## amorphous InGaZnO_x (In/Ga/Zn molar ratio 3/1/1), Ga atom (bonded to 4 O at 1.80 to 1.94 Å), defect-free quenched configuration #3
r2SCAN results
remark: such values missed their lab check; a learned potential made the glass
quadrupole coupling C_Q of ⁷¹Ga: 19.4 MHz
field-gradient asymmetry η: 0.56

## homogeneous gas-phase protolytic reaction between SiH₂Cl₂ and HI producing SiHCl₂I and H₂
r²SCAN-D4//ωB97X-D3(BJ) results
remark: the same calculation in ωB97M-V missed its lab check on activation energies
activation enthalpy at 298 K (from separated reactants, singlet path): 135.0 kJ/mol